DFT results

Formula  Case  Theory  Remark  Result
(111) face of silicon with one chlorine atom bonded to each outermost atom  recoil ejection of Cl from the surface, 4.977 eV Cl recoil perpendicular to and away from the surface, outermost site, 1 Cl–Si surface bond, cell area 1.15 nm², 0 K, one run  r2SCAN molecular dynamics  -  displacement of Cl along the outward surface normal after 10.26 fs 0.51 angstrom; displacement of Cl along the outward surface normal after 23.04 fs 1.04 angstrom; displacement of Cl along the outward surface normal after 39.39 fs 1.57 angstrom; displacement of Cl along the outward surface normal after 57.44 fs 2.00 angstrom; displacement of Cl along the outward surface normal after 85.27 fs 2.52 angstrom
(111) surface of aluminum, initially bare, with 4.8 chlorine atoms added per square nanometer  recoil ejection of Cl from the surface, 6.594 eV Cl recoil perpendicular to and away from the surface, outermost site, 1 Cl–Al surface bond, cell area 0.83 nm², 0 K, one run  r2SCAN molecular dynamics  -  displacement of Cl along the outward surface normal after 9.07 fs 0.52 angstrom; displacement of Cl along the outward surface normal after 19.7 fs 1.06 angstrom; displacement of Cl along the outward surface normal after 32.45 fs 1.59 angstrom; displacement of Cl along the outward surface normal after 45.23 fs 2.03 angstrom; displacement of Cl along the outward surface normal after 63.21 fs 2.56 angstrom; displacement of Cl along the outward surface normal after 80.18 fs 3.01 angstrom
(0001) surface of ruthenium, initially bare, with 11.9 chlorine atoms added per square nanometer  recoil ejection of Cl from the surface, 2.976 eV Cl recoil perpendicular to and away from the surface, outermost site, 1 Cl–Ru surface bond, cell area 0.76 nm², 0 K, one run  r2SCAN molecular dynamics  -  displacement of Cl along the outward surface normal after 14.65 fs 0.56 angstrom; displacement of Cl along the outward surface normal after 28.03 fs 1.01 angstrom; displacement of Cl along the outward surface normal after 47.21 fs 1.54 angstrom; displacement of Cl along the outward surface normal after 71.15 fs 2.07 angstrom; displacement of Cl along the outward surface normal after 97.94 fs 2.56 angstrom
initially bare TiN(100), then modified (N replaced by 3 Cl: 2.8 per nm²)  recoil ejection of Cl from the surface, 6.832 eV Cl recoil perpendicular to and away from the surface, outermost site, 2 Cl–Ti surface bonds, cell area 0.71 nm², 0 K, one run  r2SCAN molecular dynamics  the fragment may still share charge with the slab where its flight was stopped  displacement of Cl along the outward surface normal after 8.76 fs 0.53 angstrom; displacement of Cl along the outward surface normal after 18.16 fs 1.06 angstrom; displacement of Cl along the outward surface normal after 26.5 fs 1.51 angstrom; displacement of Cl along the outward surface normal after 37.27 fs 2.04 angstrom; displacement of Cl along the outward surface normal after 48.99 fs 2.55 angstrom; displacement of Cl along the outward surface normal after 61.76 fs 3.05 angstrom